Computed values

HfO2 [Pca21], Ta on Hf's site next to Zr on Hf's site, charge 0, spin 1/2, about C1 symmetry, nucleus: Zr with 7 O at 2.04 to 2.28 Å, part of the defect, 3.77 Å from the atom with the most spin | DD-PBE0 on HSE06 geometries (remark: hardly checked against measurements for such a metal; the isotropic part is numerically unsure by about 3 MHz; the electron may be partly the host's own; the isotropic part lacks core polarization) | isotropic ⁹¹Zr hyperfine coupling a: 5.01 MHz
reaction SiH4* → SiH3* + H* on Si-terminated IrSi(011) (axes b < a < c) precovered with 4.4 PF3 per nm², 1.57 nm² cell | r²SCAN+rVV10//rev-vdW-DF2 (remark: not checked against measurements; an adsorbed state may be short-lived) | reaction energy (each species adsorbed separately): -0.93 eV
hexagonal La₂O₃ [P-3m1], missing La atom paired with H at an interstitial site (V_La–Hᵢ), charge -2, C1 but nearly Cs symmetry, atom: the defect's H, with 1 O as neighbours | r2SCAN | single-atom (Einstein) wavenumber (stiffest axis, with all other atoms held): 3618 cm-1 | single-atom (Einstein) wavenumber (middle axis, with all other atoms held): 605 cm-1 | single-atom (Einstein) wavenumber (softest axis, with all other atoms held): 510 cm-1
HfSiO₄ [I4₁/amd], Al dopant on a Si site paired with a B dopant on a Si site (Al_Si–B_Si), in its lowest form at each charge | HSE06 (remark: the supercell may bias an open shell's anisotropy; not checked against measurements) | lowest principal value of the elastic dipole (positive if it expands the crystal) (charge -1, Fermi level at the valence band top): -4.0 eV | middle principal value of the elastic dipole (positive if it expands the crystal) (charge -1, Fermi level at the valence band top): -1.1 eV | highest principal value of the elastic dipole (positive if it expands the crystal) (charge -1, Fermi level at the valence band top): 2.3 eV
ZrSiO4 [I41/amd], vanadium (V, which isn't a vacancy) on Zr's site | DD-RSH-CAM (remark: this method missed its lab check) | highest stable charge: 1 e
Mg/Au(100), single adatom at a close-packed step | transition-state theory on PBEsol with r²SCAN+rVV10's prefactor (remark: the same calculation in r2SCAN+rVV10 missed its lab check on barriers) | rate per path of descending the step by a hop (25 °C): 0.0045 s⁻¹ | rate per path of descending the step by a hop (100 °C): 5.1 s⁻¹ | rate per path of descending the step by a hop (250 °C): 15000 s⁻¹ | rate per path of descending the step by a hop (400 °C): 1.3e+06 s⁻¹
Al2O3 on Al0.25Ga0.75N(0001), N dangling bond (backed by three Ga) with O in place of the N (charge 0; 1.2 Å into the Al0.25Ga0.75N from the interface at the N face (000-1) of Al0.25Ga0.75N; nearest its centre are O at 0.0 Å, Ga at 1.9 Å and Ga at 1.9 Å) in a stack | PBEsol on HSE06 geometries (remark: atoms' shifts narrowly missed their lab check; one small model of the interface; the glass has partly ordered) | initial-state Ga 2p binding-energy shift caused by the defect (mean over 3 atoms 1.9 Å from the defect's centre): 0.06 eV | initial-state Ga 2p binding-energy shift caused by the defect (one atom 3.0 Å from the defect's centre): -0.01 eV | initial-state N 1s binding-energy shift caused by the defect (mean over 3 atoms 3.0 Å from the defect's centre): -0.02 eV | initial-state N 1s binding-energy shift caused by the defect (mean over 6 atoms 3.2 Å from the defect's centre): 0.09 eV | initial-state O 1s binding-energy shift caused by the defect (one atom 3.5 Å from the defect's centre): -0.10 eV | initial-state O 1s binding-energy shift caused by the defect (mean over 2 atoms 3.6 Å from the defect's centre): -0.09 eV
CaF2 [Fm-3m], interstitial Zn, in the lowest form on its migration path | HSE06 (remark: a rival form or path lies close; not checked against measurements) | isotropic principal value of the elastic dipole (positive if it expands the crystal) (charge +2, Fermi level at the valence band top): 9.6 eV
reaction AlH₂(CH₃)* → AlH₂* + CH₃* on Al/Cu-terminated θ-CuAl₂(101) | r²SCAN+rVV10//rev-vdW-DF2 (remark: this method puts whole depositions too far uphill) | reaction energy (each species adsorbed separately): 0.16 eV
monoclinic ZrO2 [P21/c], Si on Zr's site next to Y on Zr's site, charge -1, C1 symmetry, local vibrational mode: the highest of 3 | r2SCAN (remark: its lab check passed, but had no case like this) | isotope shift of the harmonic wavenumber (³⁰Si in place of ²⁸Si at the defect's Si): -11.8 cm-1 | isotope shift of the harmonic wavenumber (¹⁸O in place of ¹⁶O at an O 1.64 Å from the defect's Si): -7.3 cm-1
α-Al₂O₃, La dopant on an Al site paired with a Zr dopant on an Al site (La_Al–Zr_Al), charge +2, spin 1/2, about C1 symmetry, nucleus: O with 3 Al at 1.87 to 1.94 Å, 1 O at 2.09 Å and 1 La at 2.21 Å, 2.09 Å from the atom with the most spin | r²SCAN on HSE06 geometries | quadrupole coupling eQVzz/h of ¹⁷O: -4.85 MHz | net spin on the atom (in its Voronoi cell): 0.345 electrons
one N atom replacing one O atom in amorphous Ga-Zn oxide (Ga:Zn atomic ratio 5:1), mean over sites | r2SCAN (remark: a learned potential made the glass; not checked against measurements, and a related check on crystals missed) | transition level above valence band (+1/-1): 0.90 eV
amorphous 1:3:2 indium-gallium-zinc oxide, Ga atom (bonded to 5 O at 1.88 to 2.01 Å), defect-free, quenched sample 8 | r²SCAN with semicore states (remark: such values missed their lab check; a learned potential made the glass) | quadrupole coupling C_Q of ⁷¹Ga: 26.6 MHz
solid Cr(C6H5Cl)(CO)3 (C6H5Cl has SMILES Clc1ccccc1), molecular crystal, space group P212121, 4 formula units per primitive cell | rev-vdW-DF2 (remark: this method missed its lab check on differences between like compounds; probably too high, as the crystal has no thermal expansion or disorder) | sublimation entropy at 298 K and 1 bar: 210 J/(mol K)
Cl-covered GaN(0001), θ = 0.75 per top Ga atom, one impact of a neutral 25 eV Ar atom, incident along the normal, on a line that passes 1.42 Å from Cl 1.8 Å above the top and 0.16 Å from Ga 0.1 Å below the top, slab at 0 K, depths below the host's highest atom, negative above it | r²SCAN molecular dynamics (remark: one trajectory, not a mean) | gain in potential energy (at 1.2 fs): -0.02 eV | gain in potential energy (at 7.1 fs): 0.07 eV | gain in potential energy (at 13 fs): 0.83 eV | gain in potential energy (at 19.2 fs): 3.86 eV | gain in potential energy (at 26.1 fs): 7.24 eV | gain in potential energy (at 34 fs): 6.02 eV
a free-standing (111) film of 6 cation layers cut from polar orthorhombic (Pca21) ZrO2, polar axis c, with 1 × (OH⁻ added on the positive face and H⁺ added on the negative face), doped with 1 La for Zr and 1 interstitial H per 46 Å² cell, dopants in the outermost cation layer at the polarization's negative face | one-shot HSE06 on r²SCAN+rVV10 orbitals and geometries (remark: not checked against measurements; sensitive to the arrangement of H; the k-mesh can miss a band edge) | ionisation energy (polarization's positive face): 7.30 eV | ionisation energy (polarization's negative face): 5.86 eV | electron affinity (polarization's positive face): 2.13 eV | electron affinity (polarization's negative face): 0.69 eV | theoretical band gap (counting any surface states): 5.16 eV
Si monovacancy near the interface between SiO₂ and Si(111), 3.8 Å into the Si from interface 2, at a site bonded to 4 Si | HSE06 (remark: one site in one model; one charge is only metastable; a nearby site is lower; a lower state of another sort isn't counted; includes a wider rearrangement of the stack; the defect moves or rebonds away from this site; this method missed its lab check) | transition level above valence band of amorphous SiO2 (0/-1): 4.81 eV | transition level below conduction band of amorphous SiO2 (0/-1): 2.66 eV
bare Cu(111), one impact of a neutral 50 eV Ar atom, incident at 30° from the normal, on a line that passes 0.44 Å from Cu at the top and 1.77 Å from Cu at the top, slab at 0 K, at the moment of the greatest force on the projectile | PBEsol on r²SCAN geometries (remark: not checked against measurements; one trajectory, not a mean) | potential energy (relative to the slab at rest and the projectile far away): 26.79 eV
gas-phase addition MoO2(acac)2 + SiH2Cl2 → MoO(SiH2ClO)(acac)2Cl, acac: acetylacetonate | transition-state theory with Eckart tunneling on PW6B95-D3(BJ)//ωB97X-D3(BJ) (remark: not checked against measurements; part of the path wasn't followed, so the barrier may be higher; may be far slower at low pressure) | log10 of the rate constant in cm³ molecule⁻¹ s⁻¹ (100 °C, high-pressure limit): -22.6 | log10 of the rate constant in cm³ molecule⁻¹ s⁻¹ (200 °C, high-pressure limit): -21.3 | log10 of the rate constant in cm³ molecule⁻¹ s⁻¹ (300 °C, high-pressure limit): -20.4 | log10 of the rate constant in cm³ molecule⁻¹ s⁻¹ (400 °C, high-pressure limit): -19.7
As vacancy near the heterointerface of In₀.₅Ga₀.₅P grown pseudomorphically on GaAs(001), 4.9 Å into the GaAs from interface 1, at a site bonded to 4 Ga | HSE06 (remark: one site in one model; a metastable level; the defect moves or rebonds away from this site; not converged with the cell's size; this method missed its lab check) | vertical level above valence band of GaAs (charge -2 to -3): 0.99 eV | relaxation energy after the vertical transition (charge -2 to -3): 0.28 eV | vertical level above valence band of GaAs (charge -3 to -2): 0.57 eV | relaxation energy after the vertical transition (charge -3 to -2): 0.15 eV | mass-weighted displacement ΔQ between the charge states (-2/-3): 3.4 amu^½ Å
t-Hf₀.₅Zr₀.₅O₂:La (P42/nmc) with 12.5% La on the cation sublattice and 3.12% charge-compensating V_O on the O sublattice, clamped to the polar phase's (001) plane at +2% biaxial strain, in its own lowest orientation, one quasi-random Hf14Zr14La4O62 cell | PBEsol (remark: the same calculation in r2SCAN+rVV10 missed its lab check; the polar phase is strongly distorted; the tetragonal cell is distorted, and is tetragonal only on average) | energy relative to the polar Pca21 film: -0.2 meV per formula unit
Si–N bond cleavage by H₃PO₄ together with H₃O⁺ in the silicon nitride cluster model Si(NHSiH₃)₂(OH)-NHSiH₃ in aqueous solution, 3 further explicit waters, etchant at 1 mol/L, its parts already together, an alternative to the lowest path found, associative path | ωB97M-V/C-PCM//B3LYP-D4 (remark: this method missed its lab check; ωB97M-V's Si-N barriers are far below those from measured etch rates) | Gibbs energy barrier at 25 °C (largest rise from the reactants or any minimum reached first): 55.5 kJ/mol
Si dangling bond (O_3≡Si•) near the interface of nitrided SiO₂ on Si-strained Si₀.₇₅Ge₀.₂₅(110), 6.1 Å into the amorphous SiO2 from interface 1, total charge +1, reaction: Si-H + H on an anion → bare Si + H2 | r²SCAN + transition-state theory with a kT/h prefactor (remark: one path at one site in one model; the same calculation in HSE06 missed its lab check) | log10 of the zero-point-corrected forward rate per second (at 125 °C): 8.5 | log10 of the zero-point-corrected forward rate per second (at 400 °C): 10.5 | log10 of the zero-point-corrected reverse rate per second (at 125 °C): 10.9 | log10 of the zero-point-corrected reverse rate per second (at 400 °C): 11.9
F-43m AlP containing 7.6×10²⁰ cm⁻³ of Te_P defects (3.12% of P sites), periodic array of neutral dopants, at the undoped r2SCAN lattice, no spin-orbit coupling | LAK on r²SCAN geometries (remark: the same calculation in HSE06 missed its lab check) | theoretical change in the band gap (undoped host with as many electrons in jellium): -0.004 eV | optical effective mass (undoped host with as many electrons in jellium): 0.450 m_e | unscreened plasma energy (undoped host with as many electrons in jellium): 1.53 eV
IrAl [Pm-3m], Br bound to the Ir vacancy, Br next to 8 Al and 5 Ir, including the vacancy's formation, Br taken from HBr with release of H2, removed Ir referred to the pure element | r²SCAN+rVV10 on rescaled r²SCAN geometries (remark: not checked against measurements; the real crystal is probably full of vacancies, unlike this ideal one) | solution energy (without zero-point energy): 6.76 eV | solution energy (with zero-point energy from r2SCAN): 6.75 eV
solid Fe(C7H8BO2)(C5H5) (C7H8BO2 has SMILES c1cc[c-](B2OCCO2)c1), molecular crystal, space group P212121, 4 formula units per primitive cell | rev-vdW-DF2 (remark: this method missed its lab check on differences between like compounds; probably too high, as the crystal has no thermal expansion or disorder) | sublimation entropy at 298 K and 1 bar: 222 J/(mol K)
HCOO adsorbed on Mo(110) precovered with 2.7 N(CH3)2 per nm², 1.12 nm² cell | rev-vdW-DF2 | shortest bond from adsorbate O to surface Mo: 2.14 Å | shortest bond from adsorbate C to surface Mo: 2.29 Å | longest O-C bond length within the adsorbate: 1.38 Å | C-H bond length within the adsorbate: 1.10 Å
AlH(CH₃)₂Cl* → Al(CH₃)₂Cl* + H* on the Al-terminated Ni₂Al₃(10-11) surface | RPBE//rev-vdW-DF2 | activation barrier from the adsorbed reactant: 0.42 eV
gaseous MoCl5(hmds), name: (bis(trimethylsilyl)amido)pentachloromolybdenum | ωB97M-V without VV10//ωB97X-D3(BJ) | dipole moment: 7.14 D
combined attack of HF and H₃O⁺ on a HfF₃-OHf(OH)₃ cluster representing HfO₂ with Hf–O bond rupture in aqueous medium, 3 further explicit waters, etchant at 1 mol/L, its parts already together, a path on which the metal first binds the new group | ωB97M-V/SMD//B3LYP-D4 (remark: this method missed its lab check; includes the metal's uptake of water; the metal may hold too few waters; forms with a further bridge, which can be much lower, were left out) | Gibbs energy of the first transition state relative to the separated reactants (Hf-F forms, 25 °C): -134.1 kJ/mol | Gibbs energy of the intermediate relative to the separated reactants (with the bond whole and a new group other than water on the metal, 25 °C): -207.1 kJ/mol | Gibbs energy of the second transition state relative to the separated reactants (Hf-O breaks, 25 °C): -162.8 kJ/mol | Gibbs energy of the product complex relative to the separated reactants (25 °C): -197.4 kJ/mol
α-cristobalite SiO₂(101) at a hydroxyl coverage of 4.9 nm⁻² (one OH per silanol Si), reaction Ga-O-H* + Zr(NMe2)4 → Ga-O-Zr(NMe2)3* + HNMe2 (next cycle's ligand exchange; following O-H* + GaMe3 → O-GaMe2* + CH4 and then O-GaMe2* + H2O → O-GaMe(OH)* + CH4 and then O-GaMe(OH)* + H2O → O-Ga(OH)2* + CH4; the grafted Ga is bonded to one O and one OH of the surface), 1.63 nm² cell | r²SCAN+rVV10 (remark: other bonds change too; the starting surface has a lower form) | change in the cell's outward dipole (at the transition state, from the surface before the step): 0.63 e Å | highest occupied level of the slab (after the step, with any gaseous product gone, relative to vacuum): -5.17 eV | lowest unoccupied level of the slab (after the step, with any gaseous product gone, relative to vacuum): -1.40 eV | change in the cell's outward dipole (after the step, with any gaseous product gone, from the surface before the step): 0.83 e Å
phosphorus-doped oxide (PSG) with 1 P per 8 Si (Si₃₂P₄O₇₄ cell), reaction P-O + CH3OH → P-OCH3 + H-O of one molecule with one P-O bond, at one 1.59 Å bond picked for a low transition state, with the attacked P bonded to 4 O, and the leaving O to 1 P and 1 Si at an angle of 136° to the bond, at the transition state | r²SCAN+rVV10 (remark: the glass is a bond-switching model; the highest of 2 saddles; the H passes by way of another atom; a higher saddle may lie on the way) | Bader charge of the attacked P: 3.73 e | Bader charge of the leaving O: -1.59 e | Bader charge of the molecule's O: -1.23 e | Bader charge of the transferred H: 0.62 e